DFT results

With vdW-DF, we obtain for Nb3VMo2Si4 in Amm2 (remark: doubtful: it includes the strain energy of another functional's geometry) an energy of mixing from Nb2MoSi2 and V2MoSi2 in the P4/mbm structure of 9.509 meV/atom.